CSiTaZr (R3m) by MACE-MPA-0 (machine-learned potential) → polycrystalline shear modulus in the Voigt-Reuss-Hill approximation 49.18 GPa, Hill-averaged Young's modulus 131.0 GPa, C11 261.6 GPa, C12 115.2 GPa, C13 101.8 GPa, C33 120.4 GPa
O₃ScY (R32) by PBE → ΔHf -3.5 eV per atom